Simulation summary

compound, symmetry, case, method, result
Zr3AlC2 MAX phase, P6_3/mmc, "Ge replacing C (Ge_{C}), 6.25% Ge doping", HSE06, density of states within about 0.4 eV of the Fermi level 0.225 states/eV per atom
Mn4Al3GaGe4, I4mm, -, PBEsol, magnetic moment 0.6 μB per atom
trigonal Ba3FeNb2O9, P-3m1, -, PBEsol, density 6.609 g/cm³; mean distance to the nearest neighbour 2.160 Å; lattice constant a 5.734 Å; lattice constant c 7.038 Å; mean distance from Nb to its 6 nearest neighbours 2.005 Å
Fe3AlGe, R-3m, "(10-11) surface, 16.8 Å film", HSE06, calculated band gap 0.0 eV
trigonal Y3Zr2N4, P-3m1, "W replacing Zr (W_{Zr}), substitution level 1/8", r2SCAN, substitution energy 4.0 eV
Mg3Y3Ir2Au, -, "(10-10) film, about 13 Å thick (on the ordered crystal's own axes), with Sc for the outermost Y", PBEsol, density of states within about 0.2 eV of the Fermi level 0.652 states/eV per atom
Pt5PdCu6, P2/m, -, r2SCAN, density of states within about 0.4 eV of the Fermi level 0.934 states/eV per atom
orthorhombic HfAs (110), Cmcm, 10.0 Å thin film, r2SCAN+SOC, density of states within about 0.2 eV of the Fermi level 0.477 states/eV per atom